DFT results

Fe3C2 (I4/mmm), +1.5% biaxial strain in the (001) plane, other dimensions held by PBE (remark: doubtful) => E(ε) − E(0) 6.663 meV/atom
MgZnO2 (P-4m2), +2.4% biaxial strain in the (100) plane, other dimensions held by RPBE => E(ε) − E(0) 9.885 meV/atom, average in-plane normal stress (+ tensile, − compressive) 5.768 GPa